Calculated properties

wurtzite AlN co-doped with Ca (4.17% of cation sites) and Sn (4.17% of cation sites), zero stress, one Al₄₄Ca₂Sn₂N₄₈ special quasirandom structure (SQS), single-domain; r2SCAN meta-GGA (remark: not checked against measurements); piezoelectric tensor component e33 1.50 C m⁻²; piezoelectric tensor component e31 -0.58 C m⁻²; piezoelectric tensor component e15 -0.33 C m⁻²; e31,f piezoelectric coefficient of a substrate-clamped film -1.05 C m⁻²
Al-doped polar orthorhombic HfO₂ (Pca2₁) with Al on 6.25% of cation sites and charge-compensating vacancies on 1.56% of O sites, one Hf₃₀Al₂O₆₃ quasi-random supercell as a single-domain (111) film, equibiaxial strain of 0%, Voigt axes set with 1 on the long axis and 3 on the polarization vector counted from the fluorite structure; r2SCAN+rVV10 (remark: not checked against measurements); piezoelectric tensor component e33 -1.55 C m⁻²; piezoelectric tensor component e31 -1.99 C m⁻²; piezoelectric tensor component e32 -1.67 C m⁻²; piezoelectric tensor component e15 -0.39 C m⁻²; piezoelectric tensor component e24 0.82 C m⁻²
polar orthorhombic (Pca21) HfO2 with Ce on 12.5% of the cation sites, (111) film at +2% biaxial strain, one quasi-random Hf28Ce4O64 cell, single domain, axis 1 the long one and 3 along the polarization as counted from fluorite; r2SCAN meta-GGA (remark: not checked against measurements); piezoelectric tensor component e33 -1.68 C m⁻²; piezoelectric tensor component e31 -3.23 C m⁻²; piezoelectric tensor component e32 -1.79 C m⁻²; piezoelectric tensor component e15 -0.53 C m⁻²; piezoelectric tensor component e24 0.54 C m⁻²
C-alloyed polar Pca2₁ Hf₀.₅Zr₀.₅O₂ with C on 6.25% of cation sites, zero external stress, one Hf₁₅Zr₁₅C₂O₆₄ SQS supercell, one domain, index 1 for the long axis and 3 for the polar axis, pointing along P relative to fluorite; DFT-LDA (remark: not checked against measurements); piezoelectric tensor component e33 -0.87 C m⁻²; piezoelectric tensor component e31 -0.90 C m⁻²; piezoelectric tensor component e32 -1.04 C m⁻²; piezoelectric tensor component e15 -0.12 C m⁻²; piezoelectric tensor component e24 0.57 C m⁻²
wurtzite Al0.75Sc0.25N with Si on 2.08% of the cation sites and C on 2.08% of the anion sites, stress-free, one quasi-random Al35Sc12SiCN47 cell, single domain; r2SCAN meta-GGA (remark: not checked against measurements); piezoelectric tensor component e33 2.23 C m⁻²; piezoelectric tensor component e31 -0.71 C m⁻²; piezoelectric tensor component e15 -0.25 C m⁻²; e31,f piezoelectric coefficient of a substrate-clamped film -1.85 C m⁻²
polar orthorhombic (Pca21) Hf0.5Zr0.5O2 with Se on 3.12% of the anion sites, stress-free, one quasi-random Hf16Zr16O62Se2 cell, single domain, axis 1 the long one and 3 along the polarization as counted from fluorite; r2SCAN meta-GGA (remark: not checked against measurements); piezoelectric tensor component e33 -1.52 C m⁻²; piezoelectric tensor component e31 -1.60 C m⁻²; piezoelectric tensor component e32 -2.02 C m⁻²; piezoelectric tensor component e15 -0.30 C m⁻²; piezoelectric tensor component e24 0.55 C m⁻²
Zn-substituted wurtzite Al₀.₆₇Sc₀.₃₃N, 6.25% on cation sites, with 2.08% of N sites vacant to compensate, zero stress, one Al₂₉Sc₁₆Zn₃N₄₇ special quasirandom structure (SQS), single-domain; HSE06 hybrid DFT (remark: not checked against measurements); piezoelectric tensor component e33 2.52 C m⁻²; piezoelectric tensor component e31 -0.66 C m⁻²; piezoelectric tensor component e15 -0.25 C m⁻²; e31,f piezoelectric coefficient of a substrate-clamped film -2.26 C m⁻²
Al,Ta-codoped polar orthorhombic HfO₂ (Pca2₁) with 6.25% Al and 6.25% Ta on the cation sites, zero external stress, one Hf₂₈Al₂Ta₂O₆₄ SQS supercell, one domain, index 1 for the long axis and 3 for the polar axis, pointing along P relative to fluorite; DFT (PBEsol) (remark: not checked against measurements); piezoelectric tensor component e33 -1.51 C m⁻²; piezoelectric tensor component e31 -2.27 C m⁻²; piezoelectric tensor component e32 -1.60 C m⁻²; piezoelectric tensor component e15 -0.39 C m⁻²; piezoelectric tensor component e24 0.72 C m⁻²
wurtzite AlN co-doped with Mg (16.7% of cation sites) and Hf (16.7% of cation sites), (0001)-oriented film at 0% biaxial strain, single Al₃₂Mg₈Hf₈N₄₈ special quasirandom structure, monodomain; r2SCAN+rVV10 (remark: not checked against measurements); piezoelectric tensor component e33 2.37 C m⁻²; piezoelectric tensor component e31 -0.68 C m⁻²; piezoelectric tensor component e15 -0.28 C m⁻²; e31,f piezoelectric coefficient of a substrate-clamped film -1.93 C m⁻²
wurtzite Al0.67Sc0.33N with La on 16.7% of the cation sites, (0001) film at -1% biaxial strain, one quasi-random Al24Sc16La8N48 cell, single domain; r2SCAN+rVV10 (remark: not checked against measurements); piezoelectric tensor component e33 1.89 C m⁻²; piezoelectric tensor component e31 -0.77 C m⁻²; piezoelectric tensor component e15 -0.60 C m⁻²; e31,f piezoelectric coefficient of a substrate-clamped film -1.82 C m⁻²
Be-doped polar orthorhombic ZrO₂ (Pca2₁) with Be on 3.12% of cation sites and charge-compensating vacancies on 1.56% of O sites, zero external stress, one Zr₃₁BeO₆₃ SQS supercell, one domain, index 1 for the long axis and 3 for the polar axis, pointing along P relative to fluorite; HSE06 hybrid DFT (remark: not checked against measurements); piezoelectric tensor component e33 -2.31 C m⁻²; piezoelectric tensor component e31 -1.71 C m⁻²; piezoelectric tensor component e32 -2.38 C m⁻²; piezoelectric tensor component e15 0.13 C m⁻²; piezoelectric tensor component e24 0.70 C m⁻²
wurtzite-type GaN with indium substituted on 16.7% of the cation sites, (0001)-oriented film at -1% biaxial strain, single Ga₄₀In₈N₄₈ special quasirandom structure, monodomain; DFT-LDA (remark: not checked against measurements); piezoelectric tensor component e33 0.79 C m⁻²; piezoelectric tensor component e31 -0.60 C m⁻²; piezoelectric tensor component e15 -0.40 C m⁻²; e31,f piezoelectric coefficient of a substrate-clamped film -0.81 C m⁻²
Zn-doped polar orthorhombic Hf₀.₅Zr₀.₅O₂ (Pca2₁) with Zn on 3.12% of cation sites and charge-compensating vacancies on 1.56% of O sites, one Zr₁₆Hf₁₅ZnO₆₃ quasi-random supercell as a single-domain (001) film, equibiaxial strain of +2%, Voigt axes set with 1 on the long axis and 3 on the polarization vector counted from the fluorite structure; DFT-LDA (remark: not checked against measurements); piezoelectric tensor component e33 -1.98 C m⁻²; piezoelectric tensor component e31 -2.10 C m⁻²; piezoelectric tensor component e32 -1.71 C m⁻²; piezoelectric tensor component e15 -0.37 C m⁻²; piezoelectric tensor component e24 0.57 C m⁻²
cation–anion codoped Pca2₁ HfO₂ (Nb on 3.12% of cation sites, N on 1.56% of anion sites), zero external stress, one Hf₃₁NbO₆₃N SQS supercell, one domain, index 1 for the long axis and 3 for the polar axis, pointing along P relative to fluorite; DFT-LDA (remark: not checked against measurements); piezoelectric tensor component e33 -1.43 C m⁻²; piezoelectric tensor component e31 -1.38 C m⁻²; piezoelectric tensor component e32 -1.42 C m⁻²; piezoelectric tensor component e15 -0.20 C m⁻²; piezoelectric tensor component e24 0.75 C m⁻²
polar orthorhombic (Pca21) ZrO2 with Gd on 6.25% of the cation sites and compensating vacancies on 1.56% of the O sites, (111) film at -1% biaxial strain, one quasi-random Zr30Gd2O63 cell, single domain, axis 1 the long one and 3 along the polarization as counted from fluorite; r2SCAN meta-GGA (remark: not checked against measurements; functionals disagree widely); piezoelectric tensor component e33 -1.07 C m⁻²
Ce-alloyed polar Pca2₁ Hf₀.₂₅Zr₀.₇₅O₂ with Ce on 3.12% of cation sites, zero external stress, one Zr₂₄Hf₇CeO₆₄ SQS supercell, one domain, index 1 for the long axis and 3 for the polar axis, pointing along P relative to fluorite; HSE06 hybrid DFT (remark: not checked against measurements); piezoelectric tensor component e33 -1.43 C m⁻²; piezoelectric tensor component e31 -1.97 C m⁻²; piezoelectric tensor component e32 -1.72 C m⁻²; piezoelectric tensor component e15 -0.31 C m⁻²; piezoelectric tensor component e24 0.62 C m⁻²
wurtzite AlN with Be on 12.5% of the cation sites and Hf on 12.5% of the cation sites, stress-free, one quasi-random Al36Be6Hf6N48 cell, single domain; HSE06 hybrid DFT (remark: not checked against measurements); piezoelectric tensor component e33 2.15 C m⁻²; piezoelectric tensor component e31 -0.77 C m⁻²; piezoelectric tensor component e15 -0.20 C m⁻²; e31,f piezoelectric coefficient of a substrate-clamped film -1.75 C m⁻²
wurtzite Al0.75Sc0.25N with O on 6.25% of the anion sites and compensating vacancies on 2.08% of the cation sites, (0001) film at +2% biaxial strain, one quasi-random Al35Sc12N45O3 cell, single domain; DFT (PBEsol) (remark: not checked against measurements); piezoelectric tensor component e33 2.75 C m⁻²; piezoelectric tensor component e31 -0.60 C m⁻²; piezoelectric tensor component e15 -0.15 C m⁻²; e31,f piezoelectric coefficient of a substrate-clamped film -2.40 C m⁻²
wurtzite GaN co-doped with Ca (8.33% of cation sites) and Ti (8.33% of cation sites), zero stress, one Ga₄₀Ca₄Ti₄N₄₈ special quasirandom structure (SQS), single-domain; DFT-LDA (remark: not checked against measurements); piezoelectric tensor component e33 1.19 C m⁻²; piezoelectric tensor component e31 -0.38 C m⁻²; piezoelectric tensor component e15 -0.31 C m⁻²; e31,f piezoelectric coefficient of a substrate-clamped film -0.81 C m⁻²
Sc-doped polar orthorhombic (Pca2_1) HfO₂ with Sc on 6.25% of cation sites, compensating vacancies on 1.56% and uncompensated vacancies on 1.56% of the O sites, zero external stress, one Hf₃₀Sc₂O₆₂ SQS supercell, one domain, index 1 for the long axis and 3 for the polar axis, pointing along P relative to fluorite; DFT (PBEsol) (remark: not checked against measurements); piezoelectric tensor component e33 -1.29 C m⁻²; piezoelectric tensor component e31 -1.27 C m⁻²; piezoelectric tensor component e32 -1.25 C m⁻²; piezoelectric tensor component e15 -0.18 C m⁻²; piezoelectric tensor component e24 0.69 C m⁻²
wurtzite AlN with Ti on 2.08% of the cation sites and C on 2.08% of the anion sites, stress-free, one quasi-random Al47TiCN47 cell, single domain; r2SCAN meta-GGA (remark: not checked against measurements); piezoelectric tensor component e33 1.49 C m⁻²; piezoelectric tensor component e31 -0.57 C m⁻²; piezoelectric tensor component e15 -0.28 C m⁻²; e31,f piezoelectric coefficient of a substrate-clamped film -0.99 C m⁻²
Ti-alloyed polar Pca2₁ HfO₂ with Ti on 6.25% of cation sites, one Hf₃₀Ti₂O₆₄ quasi-random supercell as a single-domain (111) film, equibiaxial strain of -2%, Voigt axes set with 1 on the long axis and 3 on the polarization vector counted from the fluorite structure; DFT-LDA (remark: not checked against measurements); piezoelectric tensor component e33 -1.87 C m⁻²; piezoelectric tensor component e31 -1.11 C m⁻²; piezoelectric tensor component e32 -1.55 C m⁻²; piezoelectric tensor component e15 -0.14 C m⁻²; piezoelectric tensor component e24 0.80 C m⁻²
wurtzite Al₀.₆₇Sc₀.₃₃N co-doped with Mg (8.33% of cation sites) and Ti (8.33% of cation sites), zero stress, one Al₂₄Sc₁₆Ti₄Mg₄N₄₈ special quasirandom structure (SQS), single-domain; r2SCAN+rVV10 (remark: not checked against measurements; functionals disagree widely); piezoelectric tensor component e33 3.30 C m⁻²
wurtzite-type AlN with neodymium substituted on 4.17% of the cation sites, zero stress, one Al₄₆Nd₂N₄₈ special quasirandom structure (SQS), single-domain; r2SCAN+rVV10 (remark: not checked against measurements); piezoelectric tensor component e33 1.52 C m⁻²; piezoelectric tensor component e31 -0.58 C m⁻²; piezoelectric tensor component e15 -0.38 C m⁻²; e31,f piezoelectric coefficient of a substrate-clamped film -1.04 C m⁻²